Computed values

Task: estimate the GGA-PBE result for PbSi6C7 [I-4m2] (remark: doubtful).
Answer: mh* (harmonic average over directions) 0.820 m₀